Simulation summary

rhombohedral BaNiF₆ (101̄0) on cubic Sc₂O₃ (100) was studied in r2SCAN+rVV10 with HSE06 band edges, where its valence-band offset (film minus the substrate) equals -1.36 eV and its conduction-band offset (film minus the substrate) equals -3.06 eV.
tetragonal Ba₂ZrO₄ (001) on tetragonal Ca₂ZnN₂ (001) was studied in r2SCAN+rVV10 with HSE06 band edges, where its valence-band offset (film minus the substrate) equals -2.49 eV and its conduction-band offset (film minus the substrate) equals 0.52 eV.
Within r2SCAN+rVV10 with HSE06 band edges, P3121 BaZnO2(10-10) on R-3m RbHoS2(0001) (remark: 4f levels left out) is found to have a valence-band offset (film minus the substrate) of -0.72 eV and a conduction-band offset (film minus the substrate) of 0.11 eV.
Within r2SCAN+rVV10 with HSE06 band edges, zinc-blende AlSb (110) on tetragonal CuGaTe₂ (110), lattice match 3 (remark: this method missed its lab check) is found to have a valence-band offset (film minus the substrate) of 0.05 eV and a conduction-band offset (film minus the substrate) of 0.40 eV.
P-1 HfZrO4(001) [baddeleyite (001)] on Pa-3 MgTe2(100) was studied in r2SCAN+rVV10 with HSE06 band edges, where its valence-band offset (film minus the substrate) equals -3.46 eV and its conduction-band offset (film minus the substrate) equals 0.17 eV.
tetragonal AgAlSe₂ (110) on chalcopyrite MgGeAs₂ (110) was studied in r2SCAN+rVV10 (remark: not checked against measurements), where its valence-band offset (film minus the substrate) equals -0.59 eV and its conduction-band offset (film minus the substrate) equals -0.04 eV.
Within r2SCAN+rVV10 with dielectric-dependent hybrid r2SCAN band edges, tetragonal ZnSnP₂ (110) on cubic InP (110) (remark: not checked against measurements) is found to have a valence-band offset (film minus the substrate) of 0.10 eV and a conduction-band offset (film minus the substrate) of 0.34 eV.
Within r2SCAN+rVV10 with HSE06 band edges, orthorhombic SrCO₃ (001) on orthorhombic Ba₃P₄ (010) is found to have a valence-band offset (film minus the substrate) of -4.02 eV and a conduction-band offset (film minus the substrate) of 1.31 eV.